Simulation summary

Compound, Case, Functional, Result
wurtzite-type ZnO substituted with lithium on 4.17% of the cation sites and compensating oxygen vacancies on 2.08% of the oxygen sites, "stress-free, one quasi-random Zn46Li2O47 cell", r2SCAN+rVV10, mean Bader charge on Zn atoms 1.28 e; mean Bader charge on Li atoms 0.89 e; mean Bader charge on O atoms -1.29 e
"zinc blende Zn0.67Mg0.33O doped with In on 8.33% of cation sites, charge-compensated by cation vacancies on 4.17% of cation sites", "stress-free, one quasi-random Zn26Mg16In4O48 cell", r2SCAN+rVV10, mean Bader charge on Zn atoms 1.27 e; mean Bader charge on Mg atoms 1.73 e; mean Bader charge on In atoms 1.81 e; mean Bader charge on O atoms -1.41 e